Computed values

Formula, System, Method, Remark, Parent-crystal ΔE vs. bulk monoclinic (P21/c) [meV per cation]
"slab model of the orthorhombic Pca21 Hf0.5Zr0.5O2 (011) surface (free-standing, 8 cation layers)", "polar axis: c, ordering: alternate Hf and Zr planes, adsorbate loading per face: 1 NH3 per 37 Å²", LDA on r²SCAN+rVV10 geometries, not checked against measurements, 43.3
"slab model of the orthorhombic Pca21 ZrO2 (111) surface (free-standing, 2 cation layers)", "bare surfaces, in-plane lattice vectors optimized, as-cleaved areas, polar c-axis, faces assigned from the as-cleaved polarization", r²SCAN+rVV10, not checked against measurements, 34.8
a free-standing (100) film of 8 cation layers cut from tetragonal (P42/nmc) HfO2, "indexed on a 3.6 × 3.6 × 5.2 Å cell, with 1 HF taken up on each face per 37 Å² cell", r²SCAN+rVV10, not checked against measurements, 127.8